Calculated properties

Compound  Symmetry  Method  Computed E_gap [eV]
rhombohedral As1 Ir4 Sb3 Se4  R3, no. 146  N12  0.87